amorphous In-Ga mixed oxide with a molar In-to-Ga ratio of 1:1, In atom (bonded to 6 O; to 5 O without the defect; 3.72 Å from the defect) at an O vacancy (charge +2; the missing O was bonded to 2 In and 1 Ga; nearest metals Ga at 2.5 Å, In at 2.5 Å, In at 2.6 Å, Ga at 2.7 Å and In at 3.4 Å) by r²SCAN (remark: not checked against measurements; a learned potential made the glass; without the cell's charged background, about 0.2 eV higher per unit of positive charge; with the core hole its sign may differ) -> initial-state In 1s core-level binding energy shift relative to the In average in the defect-free film 0.32 eV, In 1s binding energy shift in the initial-state approximation, relative to the same atom without the defect -0.24 eV
HF2⁻-mediated Hf–O bond cleavage in the Hf(OH)3-OSi(OH)3 cluster model of hafnium silicate in aqueous solution, 3 additional explicit H₂O, etchant at 1 mol L⁻¹, path starting with binding of the new group at the metal center by PBE0-D3(BJ)/SMD//B3LYP-D4 (remark: this method missed its lab check; rough, as its top isn't a saddle; the metal has fewer neighbors than in many solids, so may react far more easily than its film; the metal may hold too few waters; ωB97M-V's barriers on metals are below measured ones; forms with a further bridge, which can be much lower, were left out) -> free energy of activation ΔG_act (25 °C, max. rise from reactants or any prior minimum) 52.4 kJ/mol, log10(k_Eyring/s⁻¹) per bond at 25 °C with 1 mol/L etchant 3.6
reaction H2* → 2 H* on Al-terminated RuAl(100) precovered with 7.4 Al per nm², 1.07 nm² surface supercell by optB88-vdW//rev-vdW-DF2 (remark: the same calculation in rev-vdW-DF2 missed its lab check on clean surfaces' barriers) -> reverse Ea relative to isolated adsorbed products 0.70 eV, apparent activation energy relative to the gas-phase reactant 0.68 eV, transition-state energy relative to that on the clean surface, both referenced to the gas phase -0.18 eV
amorphous SiO2 with 4.1 OH groups/nm², surface Si atom (bonded to 3 O, and to C of the adsorbate; 0.9 Å below the adsorbate-free surface's top heavy atom) beside reacted AlMe3 (split into C2H6Al (on O) and CH3 (on Si)), areal coverage of 0.69 per square nanometer by PBEsol ΔSCF on r2SCAN+rVV10 geometries (remark: its lab check passed, but had no case like this; one small patch, and a learned potential made the glass; the surface is metastable, as it has a lower form; other products may be lower) -> Si 2p3/2 binding energy (referenced to the vacuum level of the adsorbate-free surface, calibrated to one measured line) 108.67 eV, Si 2p3/2 chemical shift referenced to the substrate's own Si 2p3/2 line 0.09 eV
an isolated pair of neutral Li and Sb atoms, lowest electronic state found, spin-unrestricted by scalar-relativistic r2SCAN -> twice the total spin projection (2S_z) at 1.4 Å 0.00, twice the total spin projection (2S_z) at 1.5 Å 0.00, twice the total spin projection (2S_z) at 1.6 Å 2, twice the total spin projection (2S_z) at 1.8 Å 2, twice the total spin projection (2S_z) at 2 Å 2, twice the total spin projection (2S_z) at 2.2 Å 2
the gas-phase dissociative electron attachment e⁻ + GeMeF3 → GeF3⁻ + CH3 by ωB97M-V//ωB97X-D3(BJ) (remark: not checked against measurements) -> 0 K thermochemical threshold energy -0.16 eV
amorphous In-Ga oxide (In:Ga = 1:5), O atom (bonded to 1 In and 2 Ga; 3.37 Å from the defect) at an O vacancy (charge +2; the missing O was bonded to 4 Ga; nearest metals Ga at 2.2 Å, Ga at 2.2 Å, Ga at 2.5 Å, Ga at 2.7 Å and Ga at 3.5 Å) by r²SCAN (remark: not checked against measurements; a learned potential made the glass; without the cell's charged background, about 0.2 eV higher per unit of positive charge; with the core hole its sign may differ) -> initial-state O 1s core-level binding energy shift relative to the O average in the defect-free film 0.66 eV, O 1s binding energy shift in the initial-state approximation, relative to the same atom without the defect 0.34 eV
4H-carborundum, pair made of substitutional Cl on the C site and a H interstitial (Cl_C–H_i), 4H polytype, charge +1, C1 symmetry, local vibrational mode: the highest of 3, mainly a stretch of Si-H by r²SCAN -> single-mode anharmonic fundamental ν01 2263 cm⁻¹, anharmonic v = 0 → 2 transition wavenumber 4482 cm⁻¹, anharmonic fundamental frequency with H replaced by D 1629 cm⁻¹, anharmonic H/D frequency ratio 1.389, relative frequency shift due to anharmonicity Δν_anh/ν_harm -2.0 %
the intermediate in the aqueous cleavage of the Hf-N bond of Hf(OH)3-NH2 (a cluster model of the oxidised surface of a nitride of Hf) by HCl, 3 further explicit waters, etchant at 1 mol/L, its parts already together, a path on which the metal first binds the new group; at this point: with the bond whole and a new group other than water on the metal by B3LYP-D4/C-PCM -> Hf–N(leaving group) distance 2.384 Å, Hf–Cl bond distance (new bond) 2.567 Å, angle θ between the newly formed bond and the bond to the leaving group (LG) 82 °
LuPd2Si2 (space group I4/mmm) by RPBE (remark: not checked against measurements) -> electron-phonon coupling parameter 0.413, λtr along the a axis 0.466, transport electron-phonon coupling strength λtr for current along c 0.410, ω_log 14.2 meV
Σ3 (111)[1-10] symmetric tilt grain boundary in fcc Cu, T = 0 K, tension ⊥ GB, fixed transverse cell, 12-site bicrystal, min. width 2.5 Å, GB–GB distance 12 Å, E_cut = 450 eV by r²SCAN (remark: not checked against measurements; usually a few % past an instability) -> maximum normal stress in a first-principles tensile test 24.7 GPa
an O vacancy near the interface of amorphous Hf0.5Zr0.5O2 on amorphous SiO2, 1.2 Å into the amorphous Hf0.5Zr0.5O2 from interface 1, total charge +1, reaction: H in the O vacancy → the vacancy + H on a nearby anion by HISS + transition-state theory with a kT/h prefactor (remark: one path at one site in one model; not checked against measurements) -> log₁₀ of the forward reaction rate (s⁻¹) including zero-point energy at 125 °C -26.4, log₁₀ of the forward reaction rate (s⁻¹) including zero-point energy at 400 °C -10.1, base-10 logarithm of the reverse rate constant (s⁻¹) including zero-point energy at 125 °C 6.8, base-10 logarithm of the reverse rate constant (s⁻¹) including zero-point energy at 400 °C 9.5